hexagonal ReWSe2Te2 [P-6m2, hexagonal] by rev-vdW-DF2 -> V/N 23.2 Å3/atom
tetragonal Sr2TiRuO6 [P4/mmm, tetragonal] by optB88-vdW -> V/N 12.2 Å3/atom
InGa3N4 [Cm], -3% biaxial strain in the (100) plane by GGA-PBE -> V/N 12.4 Å3/atom
trigonal ScInAl2N4 [P3m1, trigonal], (10-10)-plane biaxial strain: -3% by GGA-PBEsol -> V/N 12.2 Å3/atom
B2 MnAu [Pm-3m, cubic] by GGA-PBE -> V/N 16.4 Å3/atom
rhombohedral TaWIr3Cu [R3m, rhombohedral] by MACE-MPA-0 (machine-learned potential) -> V/N 15.1 Å3/atom
monoclinic AgInCuSn [Pm, monoclinic], 6 GPa by GGA-PBEsol -> V/N 18.2 Å3/atom
monoclinic TaMoAs2I2 [Cm, monoclinic], +2% strain applied along the [010] axis by PBE+D3(BJ) -> V/N 22.6 Å3/atom